First-principles data

1. Co3Cu2Al8 (Cmmm), (110) surface, 19.6 Å film: v2-sregTM computed E_g 0.00 eV
2. Rb2PdH2 (I4/mmm, tetragonal), (001) surface, 6.3 Å thick layer: GW (G0W0 from r2SCAN) (remark: doubtful) computed E_g 2.14 eV
3. Mg3Au2In (P4/mmm): OFR2 computed E_g 0.00 eV
4. CaAl2Se4 (I422): r²SCAN computed E_g 3.32 eV